Computed values

strontium vanadium fluoride Sr2VF7 in P2_1/c / r2SCAN+U / effective mass of electrons 39.00 m₀
KLuGeS4 in P2_1 / r2SCAN+rVV10 / effective mass of electrons 1.20 m₀
barium indium iridium oxide Ba2InIrO6 in C2/m / r2SCAN meta-GGA / effective mass of electrons 3.90 m₀
cubic K2Sn2O3 / r2SCAN meta-GGA / effective mass of electrons 0.95 m₀
C38H30Cl2O2P2Ru in P-1 / r2SCAN+rVV10 / effective mass of electrons 11.00 m₀
SiCl4 in P21/c / r2SCAN+rVV10 / effective mass of electrons 0.78 m₀
Ba2TbSbO6 in Fm-3m / r2SCAN meta-GGA / effective mass of electrons 0.41 m₀
Ca6N3IF2 in P-3m1 / r2SCAN meta-GGA / effective mass of electrons 0.51 m₀